Relaxed structures from a DFT study of the step Et* + H* → C2H6 (earlier: C2H6 dissociates at a bond to H) on bare Rh(111)

They can include metastable forms, forms that only their symmetry keeps from distorting, and reference structures, such as a clean host or a free molecule. Many lattices were held, and may come from another functional. Learned potentials proposed many of the starting structures, and made any amorphous part.

A slab (2 C, 6 H and 64 Rh atoms), relaxed in r2SCAN+rVV10 with the first 32 atoms held:
72
Lattice="10.7142 0 0 -5.3571 9.2788 0 0 0 20" pbc="T T F"
Rh 0 1.546 4.75
Rh 2.679 1.546 4.75
Rh 5.357 1.546 4.75
Rh 8.036 1.546 4.75
Rh -1.339 3.866 4.75
Rh 1.339 3.866 4.75
Rh 4.018 3.866 4.75
Rh 6.696 3.866 4.75
Rh -2.679 6.186 4.75
Rh 0 6.186 4.75
Rh 2.679 6.186 4.75
Rh 5.357 6.186 4.75
Rh -4.018 8.506 4.75
Rh -1.339 8.506 4.75
Rh 1.339 8.506 4.75
Rh 4.018 8.506 4.75
Rh 1.339 0.773 6.937
Rh 4.018 0.773 6.937
Rh 6.696 0.773 6.937
Rh 9.375 0.773 6.937
Rh 0 3.093 6.937
Rh 2.679 3.093 6.937
Rh 5.357 3.093 6.937
Rh 8.036 3.093 6.937
Rh -1.339 5.413 6.937
Rh 1.339 5.413 6.937
Rh 4.018 5.413 6.937
Rh 6.696 5.413 6.937
Rh -2.679 7.732 6.937
Rh 0 7.732 6.937
Rh 2.679 7.732 6.937
Rh 5.357 7.732 6.937
Rh 2.673 0.014 9.101
Rh 5.348 0.007 9.091
Rh 8.026 0.005 9.091
Rh 10.708 0.005 9.088
Rh 1.337 2.326 9.098
Rh 4.014 2.333 9.103
Rh 6.684 2.324 9.096
Rh 9.369 2.322 9.092
Rh 0.009 4.631 9.121
Rh 2.685 4.636 9.1
Rh 5.346 4.633 9.11
Rh 8.028 4.635 9.095
Rh -1.345 6.954 9.088
Rh 1.335 6.958 9.09
Rh 4.014 6.956 9.09
Rh 6.687 6.952 9.09
Rh -0.026 1.54 11.243
Rh -2.691 6.189 11.25
Rh 2.665 6.243 11.239
Rh -4.035 8.494 11.247
Rh -1.348 8.497 11.245
Rh 1.328 8.516 11.249
Rh 4.012 8.515 11.249
Rh 2.659 1.497 11.259
Rh 5.366 1.512 11.272
Rh 8.037 1.547 11.255
Rh -1.359 3.868 11.252
Rh 1.316 3.895 11.319
Rh 6.695 3.883 11.278
Rh -0.024 6.206 11.252
Rh 5.338 6.203 11.252
Rh 3.94 3.888 11.411
H 5.354 3.101 12.254
H 1.612 4.009 13.145
C 2.747 3.754 13.154
H 2.562 1.559 13.391
H 3.13 4.622 13.706
C 2.898 2.467 13.944
H 3.938 2.299 14.23
H 2.273 2.481 14.847

A slab (2 C, 6 H and 64 Rh atoms), relaxed in rev-vdW-DF2 with the first 32 atoms held:
72
Lattice="10.7142 0 0 -5.3571 9.2788 0 0 0 20" pbc="T T F"
Rh 0 1.546 4.75
Rh 2.679 1.546 4.75
Rh 5.357 1.546 4.75
Rh 8.036 1.546 4.75
Rh -1.339 3.866 4.75
Rh 1.339 3.866 4.75
Rh 4.018 3.866 4.75
Rh 6.696 3.866 4.75
Rh -2.679 6.186 4.75
Rh 0 6.186 4.75
Rh 2.679 6.186 4.75
Rh 5.357 6.186 4.75
Rh -4.018 8.506 4.75
Rh -1.339 8.506 4.75
Rh 1.339 8.506 4.75
Rh 4.018 8.506 4.75
Rh 1.339 0.773 6.937
Rh 4.018 0.773 6.937
Rh 6.696 0.773 6.937
Rh 9.375 0.773 6.937
Rh 0 3.093 6.937
Rh 2.679 3.093 6.937
Rh 5.357 3.093 6.937
Rh 8.036 3.093 6.937
Rh -1.339 5.413 6.937
Rh 1.339 5.413 6.937
Rh 4.018 5.413 6.937
Rh 6.696 5.413 6.937
Rh -2.679 7.732 6.937
Rh 0 7.732 6.937
Rh 2.679 7.732 6.937
Rh 5.357 7.732 6.937
Rh 2.672 0.011 9.111
Rh 5.347 0.007 9.103
Rh 8.026 0.005 9.103
Rh 10.707 0.004 9.1
Rh 1.335 2.326 9.111
Rh 4.013 2.333 9.117
Rh 6.683 2.324 9.109
Rh 9.367 2.322 9.103
Rh 0.005 4.633 9.132
Rh 2.683 4.637 9.113
Rh 5.344 4.634 9.12
Rh 8.026 4.636 9.107
Rh -1.346 6.956 9.099
Rh 1.333 6.959 9.1
Rh 4.012 6.958 9.1
Rh 6.686 6.953 9.102
Rh -0.025 1.539 11.262
Rh 2.658 1.501 11.273
Rh 5.363 1.515 11.291
Rh 8.035 1.546 11.273
Rh -1.359 3.866 11.271
Rh 1.318 3.889 11.333
Rh 6.695 3.882 11.293
Rh -2.69 6.188 11.268
Rh -0.021 6.203 11.27
Rh 2.664 6.236 11.256
Rh 5.339 6.202 11.269
Rh -4.037 8.495 11.267
Rh -1.348 8.497 11.264
Rh 1.328 8.515 11.267
Rh 4.011 8.514 11.268
Rh 3.943 3.884 11.428
H 5.359 3.099 12.301
C 2.758 3.777 13.197
H 1.619 4.027 13.189
H 2.606 1.576 13.445
H 3.153 4.662 13.73
C 2.925 2.498 14.001
H 3.974 2.345 14.298
H 2.291 2.512 14.908

A slab (2 C, 6 H and 64 Rh atoms), relaxed in PBEsol with the first 32 atoms held:
72
Lattice="10.7142 0 0 -5.3571 9.2788 0 0 0 20" pbc="T T F"
Rh 0 1.546 4.75
Rh 2.679 1.546 4.75
Rh 5.357 1.546 4.75
Rh 8.036 1.546 4.75
Rh -1.339 3.866 4.75
Rh 1.339 3.866 4.75
Rh 4.018 3.866 4.75
Rh 6.696 3.866 4.75
Rh -2.679 6.186 4.75
Rh 0 6.186 4.75
Rh 2.679 6.186 4.75
Rh 5.357 6.186 4.75
Rh -4.018 8.506 4.75
Rh -1.339 8.506 4.75
Rh 1.339 8.506 4.75
Rh 4.018 8.506 4.75
Rh 1.339 0.773 6.937
Rh 4.018 0.773 6.937
Rh 6.696 0.773 6.937
Rh 9.375 0.773 6.937
Rh 0 3.093 6.937
Rh 2.679 3.093 6.937
Rh 5.357 3.093 6.937
Rh 8.036 3.093 6.937
Rh -1.339 5.413 6.937
Rh 1.339 5.413 6.937
Rh 4.018 5.413 6.937
Rh 6.696 5.413 6.937
Rh -2.679 7.732 6.937
Rh 0 7.732 6.937
Rh 2.679 7.732 6.937
Rh 5.357 7.732 6.937
Rh 2.672 0.016 9.089
Rh 5.347 0.006 9.072
Rh 8.026 0.005 9.072
Rh 10.708 0.005 9.071
Rh 1.335 2.326 9.082
Rh 4.012 2.332 9.088
Rh 6.684 2.323 9.077
Rh 9.369 2.321 9.073
Rh 0.008 4.632 9.097
Rh 2.682 4.636 9.079
Rh 5.346 4.635 9.086
Rh 8.028 4.636 9.074
Rh -1.346 6.956 9.071
Rh 1.333 6.959 9.071
Rh 4.012 6.957 9.071
Rh 6.687 6.954 9.072
Rh -0.034 1.537 11.201
Rh 2.66 1.498 11.247
Rh 5.373 1.511 11.23
Rh 8.036 1.544 11.214
Rh -1.359 3.867 11.21
Rh 6.696 3.877 11.233
Rh -2.692 6.185 11.21
Rh -0.022 6.204 11.21
Rh 2.666 6.24 11.2
Rh 5.342 6.203 11.21
Rh -4.038 8.49 11.205
Rh -1.347 8.491 11.205
Rh 1.329 8.513 11.207
Rh 4.01 8.512 11.209
Rh 1.318 3.895 11.281
Rh 3.946 3.883 11.337
H 5.355 3.097 12.205
C 2.707 3.666 13.037
H 1.569 4.002 13.08
H 2.507 1.408 13.169
H 3.145 4.5 13.621
C 2.82 2.343 13.758
H 3.85 2.155 14.1
H 2.125 2.286 14.619
